| Compound | Symmetry | Case | Functional | Result |
|---|---|---|---|---|
| cadmium selenide (CdSe) | No. 186 | wurtzite structure, in shear on (0001) along [2-1-10], other stresses relaxed | GGA-PBEsol | true shear stress at a shear strain of 21% 2.15 GPa; true shear stress at a shear strain of 24.5% 2.29 GPa; true shear stress at a shear strain of 28% 2.32 GPa; true shear stress at a shear strain of 29.8% 2.29 GPa; true shear stress at a shear strain of 31.5% 2.22 GPa |
| scandium trialuminide (Al3Sc) | No. 221 | L12 structure, in shear on (110) along [1-10], other stresses relaxed | GGA-PBEsol | true shear stress at a shear strain of 1.4% 1.10 GPa; true shear stress at a shear strain of 3.5% 2.70 GPa; true shear stress at a shear strain of 7% 5.12 GPa; true shear stress at a shear strain of 10.5% 7.14 GPa; true shear stress at a shear strain of 14% 8.66 GPa; true shear stress at a shear strain of 17.5% 9.48 GPa |